Task: estimate the DFT-PBEsol result for trigonal YHf2N3 (P-3m1, No. 164) (-1% uniaxial deformation along [0001]).
Answer: volume 12.1 Å³ per atom